First-principles data

We ran HSE06 on r2SCAN geometries on an O atom (bonded to 1 In and 2 Ga; 2.76 Å from the defect) at an O vacancy holding two H (charge 0; as two H on metals; the missing O was bonded to 2 In and 1 Ga; nearest metals In at 2.0 Å, Ga at 2.0 Å, In at 2.9 Å, Ga at 3.6 Å and Ga at 3.9 Å) in amorphous InGaZnO4 (remark: such values missed their lab check; a learned potential made the glass; includes a lasting rearrangement of the glass) and found that its ¹⁷O quadrupole coupling C_Q (eQV_zz/h) is 5.09 MHz.